At the DFT-PBE level, SnWO$_5$ (space group No. 107) shows a m$_e$* of 0.99 m₀. At the SCAN level, Li2TaNbO6 (space group C2) (-1% biaxial strain in the (100) plane) shows a m$_e$* of 1.57 m₀. According to DFT-PBE, SrPbTi$_2$O$_6$ (space group No. 123) (under 12 GPa) (remark: doubtful) has a m$_e$* of 0.62 m₀. At the optB88-vdW level, cubic SrHfO3 (space group Pm-3m) shows a m$_e$* of 0.48 m₀. According to DFT-PBEsol, ordered CaMg$_{0.5}$Hg$_{0.5}$NI (space group No. 35) has a m$_e$* of 0.40 m₀. According to DFT-PBE, Ba$_2$ScTaO$_6$ (space group No. 25) (-3% isotropic strain within the (010) plane) has a m$_e$* of 0.43 m₀. According to DFT (r2SCAN), Bi$_2$ScAlO$_6$ (space group No. 123) has a m$_e$* of 0.19 m₀. At the rev-vdW-DF2 level, ZrSn3S3Se5 (space group P3m1) shows a m$_e$* of 0.43 m₀. At the LAK level, ordered Na$_{0.5}$Li$_{0.5}$BO$_2$ (space group No. 5) shows a m$_e$* of 0.63 m₀. According to LDA (VWN), ordered Hf$_{0.75}$Zr$_{0.25}$O$_2$ (space group No. 38) has a m$_e$* of 0.81 m₀. At the DFT (r2SCAN) level, Hf$_3$SiO$_8$ (space group No. 12) shows a m$_e$* of 0.72 m₀. At the DFT-PBE level, TaNbO$_5$ (space group No. 25) (uniaxial strain ε = +0.5% along [001]) shows a m$_e$* of 0.62 m₀. According to DFT-PBE, RbCl (space group No. 221) (+0.5% isotropic strain within the (110) plane) has a m$_e$* of 0.37 m₀. In the lab, unstrained RbCl (phase not stated) shows an electron mass of 1.03 m_e (polaron mass, at 5 K or lower, cyclotron resonance). At the DFT-PBEsol level, Mg2Cd2S3Se (space group P3m1) shows a m$_e$* of 0.17 m₀. According to r2SCAN+D3(BJ), Al$_3$As$_2$Sb (space group No. 119) (uniaxial strain ε = +0.75% along [001]) (remark: doubtful) has a m$_e$* of 0.33 m₀. At the GLLB-SC level, InGaO$_3$ (space group No. 148) (under 4 GPa) shows a m$_e$* of 0.25 m₀. At the DFT (r2SCAN) level, Ba2SrSi6N2O12 (space group P3) (at 3 GPa) shows a m$_e$* of 0.53 m₀. At the DFT-PBE level, Li8HfO6 (space group R-3) (+3% uniaxial strain along [0001], other dimensions held) shows a m$_e$* of 0.65 m₀. According to DFT (r2SCAN), ordered Ge$_{0.75}$Si$_{0.25}$O$_2$ (space group No. 5) (biaxially strained by +2% in the (001) plane, cell otherwise fixed) has a m$_e$* of 0.50 m₀. According to DFT-PBE, Ba2BiSbO6 (space group Fm-3m) (-2% uniaxial strain along [111]) (remark: doubtful) has a m$_e$* of 0.31 m₀. At the SCAN level, MgAl$_2$SnO$_6$ (space group No. 155) shows a m$_e$* of 0.36 m₀. According to DFT (LDA), ordered GeS$_{0.5}$Se$_{0.5}$ (space group No. 31) (+2.4% isotropic strain within the (010) plane) has a m$_e$* of 0.24 m₀. According to DFT-PBEsol, Ga$_6$P$_3$As$_2$Sb (space group No. 1) (remark: doubtful: it relaxed to a cell whose proportions differ from the given one's by over 8%) has a m$_e$* of 0.06 m₀. At the TPSS level, CdInAlO$_4$ (space group No. 160) (remark: doubtful: the differences between the cells may be largely numerical noise or rounding) shows a m$_e$* of 0.21 m₀.